Al₂PSbO₈ [Cmmm] by DFT (PBEsol) (remark: without LO-TO splitting) → maximum zone-center phonon frequency (no LO-TO splitting) 866 cm^-1
TiPtSi [F4̄3m] by DFT (PBEsol) (remark: without LO-TO splitting) → maximum zone-center phonon frequency (no LO-TO splitting) 294 cm^-1
Ag₂Al₂SeS₃ [C2] by HISS (remark: without LO-TO splitting) → maximum zone-center phonon frequency (no LO-TO splitting) 449 cm^-1
SnSi₃ [Imm2] by DFT (PBEsol) (remark: without LO-TO splitting) → maximum zone-center phonon frequency (no LO-TO splitting) 461 cm^-1
Zn₃InAlS₆ [R3m], at the lattice parameters of Zn₃GaAlS₆ by r²SCAN+D3(BJ) (remark: without LO-TO splitting) → maximum zone-center phonon frequency (no LO-TO splitting) 449 cm^-1
NiCu₃ [Pm3̄m] by HSE12s (remark: without LO-TO splitting) → maximum zone-center phonon frequency (no LO-TO splitting) 244 cm^-1
Na₂AgP [Cmcm] by DFT (r2SCAN) (remark: without LO-TO splitting) → maximum zone-center phonon frequency (no LO-TO splitting) 317 cm^-1
IrSnSe [P21/c] by DFT (PBEsol) (remark: without LO-TO splitting) → maximum zone-center phonon frequency (no LO-TO splitting) 273 cm^-1
W₂TiMoTe₈ [P6̄m2], ε = +1.5% along [112̄0], all other strain components zero by rVV10 (remark: without LO-TO splitting) → maximum zone-center phonon frequency (no LO-TO splitting) 266 cm^-1
Bi₄TeSe₅ [Cm] by DFT-LDA (remark: without LO-TO splitting) → maximum zone-center phonon frequency (no LO-TO splitting) 173 cm^-1
Y₄SbS₃ [I4/mmm] by hybrid DFT (HSE06) (remark: without LO-TO splitting) → maximum zone-center phonon frequency (no LO-TO splitting) 310 cm^-1
In2SbAlAs4 [R3m] by DFT (r2SCAN) (remark: without LO-TO splitting) → maximum zone-center phonon frequency (no LO-TO splitting) 340 cm^-1
GaAl₂BP₄ [P3m1] by hybrid DFT (HSE06) (remark: without LO-TO splitting) → maximum zone-center phonon frequency (no LO-TO splitting) 716 cm^-1
Mg2CdZn2Se5 [I-4m2] by hybrid DFT (HSE06) (remark: without LO-TO splitting) → maximum zone-center phonon frequency (no LO-TO splitting) 338 cm^-1
Ga₄P₃As [Pmm2] by DFT (r2SCAN) (remark: without LO-TO splitting) → maximum zone-center phonon frequency (no LO-TO splitting) 380 cm^-1
InAl₂P₂Bi [Cm] by PET-OMAD-S (machine-learned potential) (remark: without LO-TO splitting) → maximum zone-center phonon frequency (no LO-TO splitting) 428 cm^-1